Simulation summary

Compound, Space group, System, Theory, Remark, "Lowest resonant phonon-scattering frequency (sharp or broad, from the scattering phase shifts) [THz]"
3C-SiC, -, "Ni interstitial, neutral charge state", r2SCAN + T-matrix, not checked against measurements, 4.9
ZnInGaO4, R3m, "vacancy on O's site, ordered model, (1 Zn + 3 In)-coordinated O site, neutral", HSE06 (partly with r2SCAN force constants) + T-matrix, "not checked against measurements; the real, disordered material conducts heat much less well; a lower structure may have been missed; this charge state may not be the stable one", 1.7